Within HSE06 + SOC, In0.4375Ga0.5625P/Ge on Ge(110) is found to have a VBO (first layer relative to the second layer) of -1.003 eV, a computed Eg(first layer) of 1.942 eV and a computed Eg(second layer) of 0.716 eV.
LaGaO3/BaTiO3 on BaTiO3(001) was studied in a dielectric-dependent hybrid + SOC, where its VBO (first layer relative to the second layer) equals -0.335 eV, its computed Eg(first layer) equals 5.449 eV and its computed Eg(second layer) equals 3.187 eV.
the K₀.₅Ag₀.₅Nb₀.₅Sb₀.₅O₃/KNbO₃ heterojunction, (001) orientation, at the in-plane lattice constant of KNbO₃ was studied in a dielectric-dependent hybrid + SOC, where its VBO (first layer relative to the second layer) equals -0.116 eV, its computed Eg(first layer) equals 4.132 eV and its computed Eg(second layer) equals 2.889 eV.
Within a dielectric-dependent hybrid + SOC, KTaO3/NaNbO3 on KTaO3(001) is found to have a VBO (first layer relative to the second layer) of -0.242 eV, a computed Eg(first layer) of 3.775 eV and a computed Eg(second layer) of 3.147 eV.
the LaAl₀.₅Y₀.₅O₃/KNbO₃ heterojunction, (001) orientation, at the in-plane lattice constant of LaAl₀.₅Y₀.₅O₃ was studied in a dielectric-dependent hybrid + SOC, where its VBO (first layer relative to the second layer) equals -0.207 eV, its computed Eg(first layer) equals 6.715 eV and its computed Eg(second layer) equals 2.857 eV.
Within HSE06 + SOC, Si0.09375Ge0.90625/AlAs on Ge(110) is found to have a VBO (first layer relative to the second layer) of 1.215 eV, a computed Eg(first layer) of 0.749 eV and a computed Eg(second layer) of 1.967 eV.
Within a dielectric-dependent hybrid + SOC, the SrSnO₃/KNb₀.₅Sb₀.₅O₃ heterojunction, (001) orientation, at the in-plane lattice constant of SrSnO₃ is found to have a VBO (first layer relative to the second layer) of -0.349 eV, a computed Eg(first layer) of 4.281 eV and a computed Eg(second layer) of 4.097 eV.
the Ge/AlAs₀.₇₅P₀.₂₅ heterojunction, (110) orientation, at the in-plane lattice constant of GaAs was studied in HSE06 + SOC, where its VBO (first layer relative to the second layer) equals 1.342 eV, its computed Eg(first layer) equals 0.711 eV and its computed Eg(second layer) equals 1.982 eV.
Within a dielectric-dependent hybrid + SOC, LaAl0.25In0.75O3/AgTaO3 on LaAl0.25In0.75O3(001) is found to have a VBO (first layer relative to the second layer) of -0.562 eV, a computed Eg(first layer) of 5.284 eV and a computed Eg(second layer) of 3.164 eV.
LaAl0.75Sc0.25O3/NaTaO3 on SrTiO3(001) was studied in a dielectric-dependent hybrid + SOC, where its VBO (first layer relative to the second layer) equals 0.270 eV, its computed Eg(first layer) equals 6.115 eV and its computed Eg(second layer) equals 4.452 eV.
the LaAlO₃/YAlO₃ heterojunction, (001) orientation, at the in-plane lattice constant of YAlO₃ was studied in a dielectric-dependent hybrid + SOC, where its VBO (first layer relative to the second layer) equals 0.398 eV, its computed Eg(first layer) equals 5.054 eV and its computed Eg(second layer) equals 8.063 eV.
Within a dielectric-dependent hybrid + SOC, the YInO₃/KNbO₃ heterojunction, (001) orientation, at the in-plane lattice constant of KNbO₃ is found to have a VBO (first layer relative to the second layer) of 0.008 eV, a computed Eg(first layer) of 4.822 eV and a computed Eg(second layer) of 2.889 eV.
Ge/AlP0.875Sb0.125 on GaAs(110) was studied in HSE06 + SOC, where its VBO (first layer relative to the second layer) equals 1.208 eV, its computed Eg(first layer) equals 0.711 eV and its computed Eg(second layer) equals 1.683 eV.
Within a dielectric-dependent hybrid + SOC, β-Al0.75In0.5Ga0.75O3/β-Al0.75In0.25GaO3 on β-Al0.75In0.5Ga0.75O3(−201) (remark: this method failed a lab check: barrier for holes) is found to have a VBO (first layer relative to the second layer) of 0.160 eV.
Within a dielectric-dependent hybrid + SOC, the K₀.₅Na₀.₅NbO₃/NaTaO₃ heterojunction, (001) orientation, at the in-plane lattice constant of SrTiO₃ is found to have a VBO (first layer relative to the second layer) of 0.355 eV, a computed Eg(first layer) of 3.110 eV and a computed Eg(second layer) of 4.452 eV.
the La₀.₅Bi₀.₅Al₀.₅Lu₀.₅O₃/LaGaO₃ heterojunction, (001) orientation, at the in-plane lattice constant of SrTiO₃ was studied in a dielectric-dependent hybrid + SOC, where its VBO (first layer relative to the second layer) equals 1.017 eV, its computed Eg(first layer) equals 3.650 eV and its computed Eg(second layer) equals 5.777 eV.
Within a dielectric-dependent hybrid + SOC, the KNbO₃/CaHfO₃ heterojunction, (001) orientation, at the in-plane lattice constant of SrTiO₃ is found to have a VBO (first layer relative to the second layer) of 0.203 eV, a computed Eg(first layer) of 2.983 eV and a computed Eg(second layer) of 6.712 eV.
Within a dielectric-dependent hybrid + SOC, the BaZrO₃/SrZr₀.₅Ti₀.₅O₃ heterojunction, (001) orientation, at the in-plane lattice constant of PbHfO₃ is found to have a VBO (first layer relative to the second layer) of -0.267 eV, a computed Eg(first layer) of 5.282 eV and a computed Eg(second layer) of 4.385 eV.
the β-Al₁.₅Ga₀.₅O₃/β-Al₁.₂₅In₀.₂₅Ga₀.₅O₃ heterojunction, (010) orientation, at the in-plane lattice constant of β-Al₁.₅Ga₀.₅O₃ was studied in a dielectric-dependent hybrid + SOC (remark: this method failed a lab check: barrier for holes), where its VBO (first layer relative to the second layer) equals 0.016 eV.
the LaScO₃/La₀.₅Bi₀.₅GaO₃ heterojunction, (001) orientation, at the in-plane lattice constant of KNbO₃ was studied in a dielectric-dependent hybrid + SOC, where its VBO (first layer relative to the second layer) equals -0.618 eV, its computed Eg(first layer) equals 6.197 eV and its computed Eg(second layer) equals 4.118 eV.
Within HSE06 + SOC, the In₀.₁₈₇₅Al₀.₈₁₂₅As/Ge heterojunction, (110) orientation, at the in-plane lattice constant of GaAs is found to have a VBO (first layer relative to the second layer) of -0.979 eV, a computed Eg(first layer) of 1.779 eV and a computed Eg(second layer) of 0.711 eV.
Within HSE06 + SOC, MgS/GaAs on Hg0.3125Mg0.6875S(110) is found to have a VBO (first layer relative to the second layer) of -2.617 eV, a computed Eg(first layer) of 4.364 eV and a computed Eg(second layer) of 1.055 eV.
β-Al0.5Ga1.5O3/β-Al0.5In0.5GaO3 on β-Ga2O3(010) was studied in a dielectric-dependent hybrid + SOC (remark: this method failed a lab check: barrier for holes), where its VBO (first layer relative to the second layer) equals -0.158 eV.
Within HSE06 + SOC, the In₀.₁₈₇₅Ga₀.₈₁₂₅As₀.₇₅P₀.₂₅/Ge₀.₉₀₆₂₅Sn₀.₀₉₃₇₅ heterojunction, (110) orientation, at the in-plane lattice constant of Ge₀.₉₀₆₂₅Sn₀.₀₉₃₇₅ is found to have a VBO (first layer relative to the second layer) of -0.725 eV, a computed Eg(first layer) of 1.143 eV and a computed Eg(second layer) of 0.363 eV.